DFT results

Task: estimate the r2SCAN+rVV10 result for the etch step (*N)2(*NH)Si(OH) + H2O(g) → (*N)2Si(OH)2···*NH2 (H2O adding across the Si-N back bond (to *NH)) on β-phase Si₃N₄ (0001) surface functionalized with OH at 6.0 groups/nm² and NH at 6.0 groups/nm² (1.50 nm² cell) (remark: the surface is metastable, as it has a lower form).
Answer: dipole change Δμ per cell along the outward surface normal (TS minus starting surface) 0.00 e Å and outward dipole moment of the cell with the products adsorbed, relative to the unreacted surface 0.14 e Å

Task: estimate the r2SCAN-D4/SMD//B3LYP-D4 result for the aqueous cleavage of the Si-N bond of SiF3-NH2 (a cluster model of silicon nitride) by acid hydrolysis with H3O⁺ (3 further explicit waters, etchant at 1 mol/L, an alternative to the lowest path found, associative path) (remark: this method missed its lab check; rough, as a constrained structure stands in for a saddle; a structure keeps a stray imaginary mode; probably too high, as the hydronium must stay beside the bond; ωB97M-V's Si-N barriers are far below those from measured etch rates).
Answer: overall free-energy barrier ΔG‡ (25 °C, largest climb from the reactants or any earlier minimum) 57.5 kJ mol⁻¹

Task: estimate the PBE0-D3(BJ)/SMD//B3LYP-D4 result for the aqueous-phase oxidation of GeH(GeH₃)(SiH₃)-SiH₃ (a cluster representing SiGe) at the Ge-Si bond by the HO₂⁻ ion (3 further explicit waters, etchant at 1 mol/L, multistep oxidation) (remark: this method missed its lab check; the change with temperature is unreliable; ωB97M-V's barriers for Ge and SiGe are far above those from measured etch rates).
Answer: log10 of the Eyring rate constant per bond (s⁻¹) at 80 °C and 1 M etchant 4.5

Task: estimate the rev-vdW-DF2 result for adsorbed SiF₂ on clean NiAl(110) (coverage 1.08 per nm², intact).
Answer: shortest bond from adsorbate Si to surface Ni 2.25 angstrom

Task: estimate the r2SCAN+rVV10 result for AlMe2(OiPr) adsorbed on AlN(0001), with NH2 on three in four of the top Al atoms and NH3 on the rest (coverage 1.00 per nm², intact) (remark: the slab has an unscreened polarization field).
Answer: distortion energy of the surface on adsorption 0.78 eV, deformation energy of the adsorbate 0.89 eV, interaction energy of adsorbate and substrate frozen in their adsorbed geometries -3.20 eV and dispersion component of the adsorption energy from the nonlocal correlation functional -0.51 eV

Task: estimate the r2SCAN-D4//ωB97X-D3(BJ) result for the gas-phase ion-pair formation e⁻ + AlMe2(SMe) → AlMe2⁺ + SMe⁻ + e⁻ (remark: not checked against measurements).
Answer: thermodynamic threshold energy at 0 K 8.34 eV

Task: estimate the r2SCAN+rVV10 result for the reaction MoO2Cl2 → MoO2Cl* + Cl* at a full inhibitor layer of (dimethylamino)trimethylsilane (bound by SiMe3(NMe2) → SiC5H14N* + ½ H2; 2.0 per nm²) on bare (110) face of tungsten (1.48 nm² cell).
Answer: Bader charge of the reacting Mo atom at the transition state 1.04 e and Bader charge of the reacting Cl atom at the transition state -0.65 e

Task: estimate the r2SCAN result for a Zn atom (bonded to 4 O; to 5 O without the defect; 2.65 Å from the defect) at interstitial H (charge +1; as a hydroxyl; nearest metals Zn at 2.4 Å, Zn at 2.5 Å, Ga at 2.6 Å, Zn at 2.7 Å and In at 2.7 Å) in amorphous In-Ga-Zn-O (In:Ga:Zn = 1:3:2) (remark: such values missed their lab check; a learned potential made the glass; the sign means little, as η is near 1).
Answer: ⁶⁷Zn NMR quadrupolar coupling parameter C_Q 21.8 MHz and electric field gradient asymmetry parameter 0.92